## HfRuTiN3 (space group No. 44), in the HfZrTiN3 lattice
r2SCAN results
electronic DOS in a window of about ±0.2 eV centered on the Fermi energy: 0.284 states/eV per atom

## GaAl7P8 (space group No. 6)
LDA results
remark: doubtful: it includes the strain energy of another functional's geometry
formation energy: -0.60 eV/atom

## MnFe3 (space group No. 10)
PBEsol results
formation energy: 0.05 eV/atom

## Mo4SSeTe6 (space group No. 6), uniaxial strain ε = +0.5% along [010]
r2SCAN+D3(BJ) results
average volume per atom: 23.8 Å^3/atom

## Mg5MnSe2Te4 (space group No. 8)
MACE-MPA-0 (machine-learned potential) results
B0: 38 GPa

## wurtzite CdTe (space group P63mc)
WC results
C33: 71.85 GPa
C44: 11.68 GPa
Hill-averaged Poisson ratio: 0.350
isotropic aggregate VP: 3.209 km/s
transverse acoustic velocity vT in polycrystalline form: 1.540 km/s
θD^el: 159.2 K
expt.: CdTe (sphalerite, F-43m): Debye temperature = 163 K (0 K); CdTe (zincblende, F-43m): Poisson's ratio = 0.41, longitudinal speed of sound = 3.4 km/s (300 K), transverse speed of sound = 1.7 km/s (300 K)

## BaFe2F8 (space group No. 97)
PBE+U results
calculated band gap on the k-point mesh, which may exceed the true gap (0 if below 0.1 eV): 2.84 eV

## Ge2Mn2O5 (space group No. 164)
vdW-DF results
calculated band-gap energy: 0.00 eV

## TaNb2N3 (space group No. 11)
r2SCAN results
length of lattice vector a: 5.486 angstrom
b: 3.070 angstrom
lattice parameter c: 7.655 angstrom
calculated density: 10.54 g/cm³
average nearest-neighbor distance: 2.187 angstrom
cell angle beta (conventional cell): 92.33 deg

## Rb2FeSe2O6 (space group No. 166)
PBE+U results
formation energy: -1.66 eV/atom

## PbGeSi14 (space group P-4m2)
rSCAN results
calculated lowest direct band-gap energy E_dir: 0.210 eV

## CuSO4 (space group F-43m)
HSE06 results
calculated band-gap energy: 0.00 eV